Compound  Symmetry  System  Method  Surface energy [J/m²]
hexagonal Li3Sb  P63/mmc  (0001) surface, 4.2 Å film  MACE-MPA-0+D3(BJ) (machine-learned potential)  0.66
GaAlSb2  R3m  (11-20) surface, 8.8 Å film  DFT-PBE  0.49